DFT results

| Compound | Space group | Case | Theory | Result |
|---|---|---|---|---|
| monoclinic Li2Ni23O24 | P2/m, monoclinic | - | r2SCAN+U | volume per atom 9.1 Å³/atom |
| tetragonal FeNi4Zn2B2As | P4/mbm, tetragonal | - | DFT (r2SCAN) | largest atomic magnetic moment 1.71 μ_B; saturation magnetisation μ_0M_s 0.00 T; abs(P(E_F)) 0.00 %; E(lowest non-FM order) − E(FM) -38 meV per magnetic atom |
| Ba3SiO5 | I4/mcm | - | DFT (r2SCAN) | bulk modulus B 83 GPa |
| tetragonal AgInSn2Se2S4 | I41/amd, tetragonal | - | DFT (r2SCAN) | volume per atom 23.8 Å³/atom |
| orthorhombic CsAs2Se3 | Pnma, orthorhombic | - | r2SCAN+rVV10 | shear modulus of elasticity 12 GPa; Young's modulus 30 GPa |
| Rb2Cu2TeS | Immm | - | DFT (r2SCAN) | volume per atom 38.5 Å³/atom |
| monoclinic WAl3 | C2/m, monoclinic | (001) facet | DFT (r2SCAN) | surface energy σ 1.31 J/m² |
| orthorhombic Zr6SiSb2 | Immm, orthorhombic | - | DFT (r2SCAN) | density ρ 6.99 g/cm3; energy relative to competing phases 59 meV/atom; E_coh 5.63 eV/atom; N(E_F) 0.71 per eV per atom |